PBEsol predicts that Ti3Nb2C2N3 (I4/mmm) has a cell volume per atom of 10.1 Å3/atom. PBEsol predicts that Ni7Zn3 (C2/m) has a cell volume per atom of 11.0 Å3/atom. r2SCAN+D3(BJ) gives V2Ru (P-3m1) a cell volume per atom of 13.0 Å3/atom. MACE-MPA-0 (machine-learned potential) gives HfZr2SnO8 (P-42m) a cell volume per atom of 11.6 Å3/atom.